First-principles data

| formula | symmetry | system | functional | remark | result |
|---|---|---|---|---|---|
| the gas-phase dissociative electron attachment e⁻ + B(GeH3)Cl2 → B(GeH3)Cl⁻ + Cl | - | - | ωB97M-V//ωB97X-D3(BJ) | not checked against measurements; a ground state's spin is unsure | Eth (thermochemical, 0 K) 4.03 eV |
| InGaZnO4 (amorphous) | - | Ga atom (bonded to 4 O; 3.65 Å from the defect) at interstitial H (charge -1; as H on metal; nearest metals Zn at 1.7 Å, Zn at 1.8 Å, Ga at 3.0 Å, Ga at 3.0 Å and Zn at 3.2 Å) | LAK on r2SCAN geometries | such values missed their lab check; a learned potential made the glass; usually not the lowest form at this charge | ⁷¹Ga quadrupole coupling C_Q (eQV_zz/h) -21.3 MHz |
| an O vacancy near the interface of SiO2 on Si(001) (model 2) | - | 0.3 Å into the amorphous SiO2 from interface 1, total charge +1, reaction: among the atoms of Si-H-Si, a step that breaks Si-H and forms Si-Si and O-H | DFT-r2SCAN | one path at one site in one model; a more direct path may be much lower; only H's modes are counted; not checked against measurements | ZPE(TS) − ZPE(initial state), H isotope -0.134 eV; change in forward barrier height due to zero-point energy, deuterated -0.095 eV; zero-point energy correction to the reverse barrier for hydrogen -0.190 eV; ΔZPE‡_rev (D) -0.134 eV; ZPE(final state) − ZPE(initial state), H isotope 0.055 eV; ΔE_ZPE (reaction, D) 0.039 eV |
| amorphous indium gallium zinc oxide with an atomic ratio of In:Ga:Zn = 2:2:1 | - | O atom (bonded to 3 In and 1 Zn at 1.96 to 2.18 Å), defect-free quenched configuration #8 | LAK on r2SCAN geometries | such values missed their lab check; a learned potential made the glass | C_Q (e²qQ/h) of ¹⁷O -1.10 MHz |
| surface reaction between Al(CH3)2* and MoO2Cl2* giving Al(CH3)2Cl* and MoO2Cl* on molybdenum (321) | - | - | rev-vdW-DF2 | this method missed its lab check; the barrier may be too low, as DFT didn't follow the whole path; a much lower path may exist | energy barrier measured from the isolated adsorbed reactants 2.00 eV |
| wurtzite GaN with La on 25% of the cation sites | - | stress-free, one quasi-random Ga36La12N48 cell | DFT-HSE06 | this method missed its lab check | computed bandgap energy (counting any defect levels) 2.37 eV |
| Cu2O(100) with 5.6 bridging OH per nm² (a model of copper's native oxide) | - | reaction [C4H9O3P]H* + Ru(EtCp)2 → [C4H9O3P]Ru(EtCp)* + EtCpH (Ru(EtCp)2 = bis(ethylcyclopentadienyl)ruthenium) at a full inhibitor layer of butylphosphonic acid (bound by BuPO3H2 + OH* → PC4H10O3* + H2O; 5.6 per nm²), 1.43 nm² cell, gas at 10 Pa | transition-state theory on optB88-vdW//r2SCAN+rVV10 | not checked against measurements; a surface atom is drawn up, over an unknown barrier; crowded by its periodic images; from a constrained structure, not a true saddle; the final products' energy is unknown; with estimated vibrations | log10 of the site-normalised net rate (s⁻¹) at 150 °C, parallel reactions not considered -91.3; log10 of the site-normalised net rate (s⁻¹) at 250 °C, parallel reactions not considered -73.9; log10 of the site-normalised net rate (s⁻¹) at 350 °C, parallel reactions not considered -62.1 |
| HfO2 | Pca21 | vacancy of O next to a vacancy of O, charge +1, spin 1/2, on the O site with 3 Hf at a mean 2.10 Å and the O site with 4 Hf at a mean 2.18 Å, about C1 symmetry, nucleus: O with 4 Hf at 2.12 to 2.29 Å, 2.12 Å from the atom with the most spin | DFT-HSE06 | the electron may be partly the host's own | ¹⁷O isotropic hyperfine coupling constant -10.0 MHz; ¹⁷O axial hyperfine parameter b with A∥ = a + 2b -1.73 MHz; nuclear quadrupole coupling constant of ¹⁷O -1.16 MHz; ηQ 0.83; net spin within the atom's Voronoi cell 0.011 electrons; s-projected spin magnetization within the atom's PAW sphere 0.001 electrons |
| NiSi | Pnma, orthorhombic | vacancy-mediated Ni self-diffusion jump, jump vector (-0.5, 0, 0.12) in fractional coordinates, jump length 2.64 Å | DFT-PBEsol | not checked against measurements | saddle-point energy relative to the initial state 2.51 eV |
| amorphous Si3N4 film surface with NH2 and NH site densities of 4.3 and 4.3 nm⁻², respectively | - | WF6 adsorbed, 1.16 nm² supercell, gas pressure 10 Pa | transition-state theory on ωB97M-V//r2SCAN+rVV10 | not checked against measurements; one patch of a glass that a learned potential made; the adsorbed molecule has a nearly broken bond; the slab has a lower form | log10 of the equilibrium site occupancy (fraction of sites) by the intact molecule at 250 °C, neglecting reactions -3.3 |
| gas-phase dissociative electron attachment e⁻ + SiMe2F2 → SiMe2F⁻ + F | - | - | r2SCAN-D4//ωB97X-D3(BJ) | not checked against measurements | Eth (thermochemical, 0 K) 5.91 eV |
| 4H-CSi | - | Zn_C, 4H structure, h site of the C sublattice, defect charge -1, 1 unpaired e⁻, 1 × 10^20 defects per cm³, scattering by free carriers omitted, mean over directions | PBEsol (partly with r2SCAN force constants) + T-matrix and Boltzmann transport | the same calculation in r2SCAN missed its lab check on dopants that give free carriers; leaves out scattering by the defect's spin or reorientation; rough, as its electronic state depends on the k-points; sensitive to a small gap between the defect's levels | κ_lat at 300 K with the defects modeled as pure mass disorder 206 W/mK |
| La,Nb-codoped polar orthorhombic HfO2 (Pca2₁) with 3.12% La and 3.12% Nb on the cation sites | - | unstressed, one Hf30LaNbO64 SQS, uniform polarization inversion, SA-type oxygen displacement across the cation planes, Pbcm structure on the path | HSE06 on r2SCAN+rVV10 geometries | not checked against measurements | energy barrier to polarisation reversal, ΔEb 187.7 meV per formula unit |
| free pair of neutral sulfur and titanium atoms | - | spin treatment: unrestricted, state: lowest found | scalar-relativistic LDA | unlike r2SCAN's | difference between the numbers of majority- and minority-spin electrons at 0.8 Å 0.00; difference between the numbers of majority- and minority-spin electrons at 1 Å 2; difference between the numbers of majority- and minority-spin electrons at 1.2 Å 2; difference between the numbers of majority- and minority-spin electrons at 1.3 Å 0.00; difference between the numbers of majority- and minority-spin electrons at 1.4 Å 0.00; difference between the numbers of majority- and minority-spin electrons at 1.5 Å 0.00 |
| gas-phase dissociation SiMe3(NHMe)⁺ → SiMe2(NHMe)⁺ + CH3 | - | - | ωB97M-V//ωB97X-D3(BJ) | not checked against measurements | energy change on dissociation at 0 K 1.33 eV |
| Si(001)-(2×1):H with one Sb atom immediately below the reaction site, which is itself not part of the H coverage | - | reaction SiH2Cl2(g) → SiH2Cl* + Cl* (dissociative adsorption) at the two atoms of one dimer (bare Si and bare Si), surface supercell of 2.36 nm² | rev-vdW-DF2//r2SCAN+rVV10 | not checked against measurements | reactant adsorption energy (negative if bound) -0.38 eV; reaction energy from separated reactants to product -1.44 eV |